bare Pt(111) slab, Si atom (bonded to 2 N and 2 C) of intact adsorbed SiMe2(NMe2)2, adsorbate coverage of 0.94 per nm² | r2SCAN ΔSCF on r2SCAN+rVV10 geometries (remark: not checked against measurements) | core-level Si 2p3/2 binding-energy shift (relative to Si bonded to 2 N and 2 C in gaseous SiMe2(NMe2)2, after adding the adsorbate-free surface's work function) 1.44 eV | initial-state part of the Si 2p3/2 shift (relative to Si bonded to 2 N and 2 C in gaseous SiMe2(NMe2)2, after adding the adsorbate-free surface's work function) 3.37 eV | final-state (screening) part of the Si 2p3/2 shift (relative to Si bonded to 2 N and 2 C in gaseous SiMe2(NMe2)2, after adding the adsorbate-free surface's work function) -1.93 eV
bare Mo(110) slab, C atom (bonded to H, 2 C and Ru, and to Mo of the surface) of intact adsorbed RuCp2, adsorbate coverage of 0.89 per nm² | PBEsol ΔSCF on r2SCAN+rVV10 geometries (remark: its lab check passed, but had no case like this; partly dissociated, with a bond stretched by over 18%) | core-level C 1s binding energy (from the Fermi level, calibrated to one measured line) 284.55 eV
surface reaction Al(C2H5)2Cl_ads → Al(C2H5)2_ads + Cl_ads on RuAl(110), Al/Ru termination | harmonic transition-state theory on r2SCAN+rVV10//rev-vdW-DF2 (remark: the same calculation in rev-vdW-DF2 missed its lab check on barriers; the slab's lower magnetic state isn't used) | log10 of the forward rate constant in s⁻¹ (200 °C) 9.8 | log10 of the forward rate constant in s⁻¹ (300 °C) 10.4 | log10 of the forward rate constant in s⁻¹ (400 °C) 10.9 | log10 of the backward rate constant in s⁻¹ (300 °C, per site at unit coverages) 11.1 | log10 of the reaction probability per collision from the gas (300 °C) 0.0
one Cl atom replacing one O atom in amorphous In-Ga oxide (In:Ga atomic ratio 2:1) | hybrid DFT (HSE06) (remark: a learned potential made the glass; not checked against measurements; only 4 of 8 sites gave a value; the sites that gave a value needn't be typical) | standard deviation over sites of the reaction energy of filling the O vacancy (from ½Cl2, charge +2 when empty and +1 when filled, Fermi level at the conduction band minimum) 0.36 eV
bare Ni(111), reaction CoCp(CO)2 → Co(C5H5)(CO)* + CO* (dissociative adsorption), 0.83 nm² cell | r2SCAN+rVV10 (remark: this method missed its lab check on barriers) | activation barrier (from the adsorbed state) 0.13 eV | transition-state energy (relative to the separated reactants) -2.72 eV | reverse barrier 0.57 eV
amorphous In-Ga-Zn-O (In:Ga:Zn = 2:1:3), O atom (neighbours Ga at 2.01 Å (which has 4 O), Ga at 2.01 Å (4 O), Zn at 2.06 Å (4 O), Zn at 2.14 Å (4 O); 2.21 Å from the defect) at an O vacancy (charge +2; the missing O was bonded to 1 In, 1 Ga and 2 Zn; nearest metals Zn at 2.1 Å, Zn at 2.2 Å, In at 2.4 Å, Ga at 2.5 Å and In at 3.0 Å), 1 eV broadening applied, energy calibrant: measured ZnO peak | r2SCAN with half a core hole (remark: such values missed their lab check; a learned potential made the glass) | onset of the O K-edge absorption (where the cross-section reaches 0.25 Mb) 532.65 eV | centroid of the O K-edge absorption (over 528 to 548 eV) 538.30 eV | peak energy of the O K-edge absorption (the only peak) 535.5 eV
rutile GeO2 (P42/mnm) doped with Zr on 4.17% of the Ge sites (1.5×10²¹ cm⁻³), periodically repeated neutral dopants, lattice constants fixed at the undoped r2SCAN values, no SOC | HSE06 on r2SCAN geometries (remark: not checked against measurements) | band velocity relative to the undoped band's (corrected for the array's band folding, conduction band, at the level that one electron per dopant would reach) 0.92 | spectral weight kept by the unfolded band (conduction band, at the level that one electron per dopant would reach) 92 % | share of the band on Zr (conduction band, at the level that one electron per dopant would reach) 1.7 % | share of the band on the replaced atom before doping (conduction band, at the level that one electron per dopant would reach) 2.4 %
amorphous In-Zn oxide (In:Zn = 1:3), Zn atom (neighbours O at 1.94, 1.96 and 1.97 Å; H at 1.69 Å; nearest metal Zn at 2.66 Å; 1.69 Å from the defect) at an O vacancy holding two H (charge 0; as two H on metals; the missing O was bonded to 1 In and 3 Zn; nearest metals In at 2.0 Å, Zn at 2.1 Å, Zn at 2.1 Å, Zn at 2.3 Å and In at 3.3 Å) | r2SCAN ΔSCF (remark: not checked against measurements; a learned potential made the glass) | core-level Zn 2p binding-energy shift (relative to its element's mean in the defect-free film) -0.27 eV
H2 adsorbed on bare Pd(111), coverage 0.95 per nm², reacted: split into 2 × H (on Pd), 1 H-H bond opened | rev-vdW-DF2 (remark: the same calculation in r2SCAN+rVV10 missed its lab check; other products may be lower) | reactive adsorption energy from the gas (negative if exothermic) -1.14 eV
amorphous In-Ga-Zn-O (In:Ga:Zn = 3:2:1), O atom (neighbours Ga at 1.80 Å (which has 4 O), Ga at 1.89 Å (3 O), Zn at 1.94 Å (4 O); 3.0 Å from the defect) at an O vacancy (charge 0; the missing O was bonded to 1 In, 1 Ga and 1 Zn; nearest metals Zn at 1.5 Å, Ga at 1.7 Å, In at 2.5 Å, In at 3.1 Å and Ga at 3.4 Å), 1 eV broadening applied, energy calibrant: measured ZnO peak | r2SCAN with a full core hole (remark: not checked against measurements; a learned potential made the glass) | peak cross-section of the O K-edge absorption (1st of 2 peaks) 1.01 Mb | peak cross-section of the O K-edge absorption (2nd of 2 peaks) 0.95 Mb
HfO4Zr (Pc), F_O–Sc_Hf center, polar orthorhombic phase, Hf and Zr in alternate (001) planes, charge +1, spin 1/2, on the O site with 2 Hf and 1 Zr at a mean 2.11 Å, about C1 symmetry, nucleus: Zr with 7 O at 2.09 to 2.24 Å, 2.16 Å from the atom with the most spin | r2SCAN on HSE06 geometries (remark: a lower, rearranged state exists; the isotropic part is numerically unsure by about 3 MHz; the isotropic part lacks core polarization; in a test radical the isotropic part was over 25% off the all-electron value) | isotropic ⁹¹Zr hyperfine coupling a 11.2 MHz
gas-phase ion-pair formation e⁻ + CoCp(PF3) → CoCp⁺ + PF3⁻ + e⁻ | ωB97M-V//ωB97X-D3(BJ) (remark: not checked against measurements) | thermochemical threshold energy at 0 K 8.77 eV
a-In2O3, O atom (bonded to 4 In at 2.09 to 2.25 Å), defect-free, melt-quenched sample 6 | LAK on r2SCAN geometries (remark: such values missed their lab check; a learned potential made the glass) | quadrupole coupling C_Q of ¹⁷O -1.72 MHz
LaF3 (0001) surface, ligand transfer F* + B(NMe2)3 → NMe2* + BF(NMe2)2, which hands NMe2 to a top La atom (originally bonded to 9 F), 1.33 nm² slab cell | r2SCAN+rVV10 (remark: this method missed its lab check on barriers; a higher saddle may lie on the way; a lower path may exist; other bonds change too) | activation barrier (from the adsorbed state) 1.73 eV | transition-state energy (relative to the separated reactants) 0.89 eV | reverse barrier (from the adsorbed products) 0.20 eV | overall barrier (largest rise from any state to a later one, desorption included) 2.02 eV
SiO2/Si0.5Ge0.5(001) system with the in-plane lattice parameter fixed to that of Si, Si atom (bonded to 3 O at 1.64 to 1.66 Å and 1 Si at 2.51 Å; 1.3 Å from the defect's centre; 3.7 Å into the amorphous SiO2 from the interface) at an O vacancy (charge 0; 4.5 Å into the amorphous SiO2 from the interface) in a stack | PBEsol ΔSCF on HSE06 geometries (remark: atoms' shifts narrowly missed their lab check; one small model of the interface; the alloy is an ordered stand-in; a final state kept from drawing electrons into an empty level; the frozen core made Si's shifts 12% too large in test molecules) | core-level Si 2p binding-energy shift (relative to the same atom without the defect) -0.50 eV | initial-state part of the Si 2p shift (relative to the same atom without the defect) 0.00 eV | final-state (screening) part of the Si 2p shift (relative to the same atom without the defect) -0.50 eV
layered hexagonal (held flat) GaN with Zn on 6.25% of the cation sites and W on 2.08% of the cation sites, stress-free, one quasi-random Ga44Zn3WN48 cell | DFT (PBEsol) (remark: not checked against measurements) | energy relative to the wurtzite phase 408.4 meV per formula unit
AlN, S_N–Zr_Al center, charge 0, spin 1, about C3v symmetry, nucleus: S with 3 Al at 2.19 Å and 1 Zr at 2.43 Å, part of the defect, 2.43 Å from the atom with the most spin | PBEsol on HSE06 geometries (remark: the isotropic part lacks core polarization) | isotropic ³³S hyperfine coupling a -8.58 MHz | axial ³³S hyperfine coupling b (A∥ = a + 2b) -0.48 MHz
cubic CdTe (F-43m), (001)[100] shear loading, all other σij = 0 | DFT (r2SCAN) | volume change (at 28% shear strain) -6.3 %
In-Zn-O in the amorphous phase (In:Zn at. ratio 2:1), O atom (bonded to 2 In and 2 Zn; 3.62 Å from the defect) at interstitial H (charge +1; as a hydroxyl; nearest metals In at 2.6 Å, Zn at 2.6 Å, In at 2.7 Å, In at 2.7 Å and In at 3.0 Å) | DFT (r2SCAN) (remark: such values missed their lab check; a learned potential made the glass; includes a lasting rearrangement of the glass) | quadrupole coupling C_Q of ¹⁷O -3.31 MHz | field-gradient asymmetry η 0.51
a-HfO2 (6.7 OH/nm²), surface Hf atom (bonded to 6 O, and to F of the adsorbate; 3.1 Å below the adsorbate-free surface's top heavy atom) beside intact adsorbed CF2, adsorbate coverage of 0.84 per nm² | r2SCAN+rVV10 (remark: one small patch, and a learned potential made the glass; partly dissociated, with a bond stretched by over 18%; at best metastable, as a reacted form is lower; a bond of the surface opens) | shortest bond length Hf-O 2.00 Å | longest bond length Hf-O 2.28 Å | bond length Hf-F (to the adsorbate) 2.29 Å
Si(100)-(2×1), with one H on each dimer atom, reaction Si-H* + CoCp(CO)2 → Si-Co(CO)2* + CpH (ligand exchange on a hydrogen-ended surface), 1.18 nm² cell | r2SCAN+rVV10 (remark: the saddle covers only part of the step) | zero-point correction to the activation barrier (from the adsorbed state) -0.06 eV | zero-point correction to the transition-state energy (relative to the separated reactants) -0.05 eV
amorphous In-Ga-Zn-O (In:Ga:Zn = 2:1:2), Zn atom (neighbours O at 1.87, 1.94 and 2.01 Å; H at 1.62 Å; nearest metal Zn at 2.70 Å; 1.62 Å from the defect) at an O vacancy holding two H (charge 0; as two H on metals; the missing O was bonded to 2 In and 1 Zn; nearest metals Zn at 2.0 Å, In at 2.1 Å, Zn at 2.9 Å, In at 3.1 Å and Zn at 3.4 Å) | r2SCAN ΔSCF (remark: not checked against measurements; a learned potential made the glass; includes a lasting rearrangement of the glass) | core-level Zn 2p binding-energy shift (relative to its element's mean in the defect-free film) -0.12 eV
4H-CSi (P6_3mc), P_C–C_i center, C_h site, net magnetic moment 0 μB when the charge is +1 and 1 μB when it is 0 | r2SCAN + one-dimensional multiphonon theory with HSE06 coupling (remark: may be a broken-symmetry spin state; it has rearranged away from the named sites; the carrier moves to other atoms on the way, and a lower barrier may exist; such values missed their lab check badly, and real capture can be far faster) | direct multiphonon capture cross-section at 300 K (hole capture at charge 0) 1.3e-18 cm²
bond scission of adsorbed OCHCH2CO that gives CHCH2CO* and O* on iridium (100) | RPBE//rev-vdW-DF2 | activation barrier from the adsorbed reactant 0.72 eV